When the point defect As_O in ZrCuSiAs-type LaZnAsO is calculated with HSE06, the trap level Et − Ev (+1/−1) is 0.62 eV and the trap depth Ec − Et (+1/−1) is 0.69 eV.
We ran r2SCAN with HSE06 band edges on the point defect Cl_O in HfAs2O7 in P21/c, #14 (site 4e at 0.4 0.22 0.91) and found that its trap level Et − Ev (+1/−1) is 3.27 eV and its trap depth Ec − Et (+1/−1) is 2.97 eV.